DFT results

At the r2SCAN+rVV10 with HSE06 band edges level, Sb_{Ge} in monoclinic PdGeSeS₂ (C2/m) (in the growth that favours it most) shows a defect formation energy with E_F halfway between the VBM and CBM of 1.30 eV.
At the r2SCAN with HSE06 band edges level, interstitial H in Bi2ZnZrO6 (R3) (in the growth that favours it most) shows a defect formation energy with E_F halfway between the VBM and CBM of 0.56 eV.
According to r2SCAN+rVV10 with HSE06 band edges, La on Hg's site in MgHgSn2As4 (I-4) (in the growth that favours it most) (remark: further charges may be stable) has a defect formation energy with E_F halfway between the VBM and CBM of 1.45 eV.
According to r2SCAN with HSE06 band edges, Oᵢ in triclinic Ga₃AlO₆ (gallium aluminum oxide) (P1̄) (in the growth that favours it most) (remark: further charges may be stable) has a defect formation energy with E_F halfway between the VBM and CBM of 3.39 eV.